Computed values

| Compound | Symmetry | Functional | Result |
|---|---|---|---|
| CaCu₃Ga₂Ta₂O₁₂ | Pn3̄, No. 201 | r²SCAN | rms displacement along one axis at 298 K (Ca) 0.088 Å; rms displacement along one axis at 298 K (Cu) 0.067 Å; rms displacement along one axis at 298 K (Ga) 0.059 Å; rms displacement along one axis at 298 K (Ta) 0.053 Å; rms displacement along one axis at 298 K (O) 0.071 Å |
| CaLa2Te4 | I-42d | r2SCAN+rVV10 | rms displacement along one axis at 298 K (Ca) 0.133 Å; rms displacement along one axis at 298 K (La) 0.099 Å; rms displacement along one axis at 298 K (Te) 0.100 Å |
| rhombohedral HoOF | - | r²SCAN | rms displacement along one axis at 298 K (Ho) 0.061 Å; rms displacement along one axis at 298 K (O) 0.072 Å; rms displacement along one axis at 298 K (F) 0.086 Å |
| CrV3Se6 | P-1 | r²SCAN | rms displacement along one axis at 298 K (Cr) 0.087 Å; rms displacement along one axis at 298 K (V) 0.097 Å; rms displacement along one axis at 298 K (Se) 0.089 Å |